Simulation summary

Formula, Space group, Functional, D(E) averaged from about 0.2 eV below to about 0.2 eV above EF [states/eV per atom]
LuNi₂B₂C (lutetium nickel borocarbide), I4/mmm, r2SCAN, 0.475